HISS run on O interstitial in amorphous In-Ga-Zn-O (In:Ga:Zn = 2:1:3), at a site where it rests at charge 0 as a peroxide ion, with O bonded to Zn at 1.98 Å, Zn at 2.06 Å, Zn at 2.07 Å, and O bonded to Zn at 1.92 Å, In at 2.20 Å (remark: a learned potential made the glass; not checked against measurements, and a related check on crystals missed; a single hole may be bound too weakly; one site in one model) finished: acceptor level (0/-) below Ec = 0.69 eV, double acceptor level (-/2-) below Ec = 1.62 eV, acceptor level (0/-) above Ev = 2.46 eV, double acceptor level (-/2-) above Ev = 1.52 eV
r²SCAN run on interstitial O in non-crystalline In-Zn oxide of metal ratio In:Zn = 1:3, at a site where it rests at charge 0 as a peroxide ion, with O bonded to Zn at 2.01 Å, Zn at 2.09 Å, In at 2.21 Å, and O bonded to Zn at 1.97 Å, In at 2.15 Å (remark: a learned potential made the glass; not checked against measurements, and a related check on crystals missed; the RPA puts such levels lower in energy; one site in one model) finished: transition level (0/2-) below Ec = 0.36 eV